DFT results

gas-phase reaction W(C2H4)(CO)5 → W(C2H4)(CO)4 + CO / a collision-limit estimate on ωB97M-V//PBE0-D3(BJ) (remark: not checked against measurements) / log10 k$_∞$ (s⁻¹), upper bound, 200 °C 1.7 / log10 k$_∞$ (s⁻¹), upper bound, 300 °C 4.5 / log10 k$_∞$ (s⁻¹), upper bound, 400 °C 6.6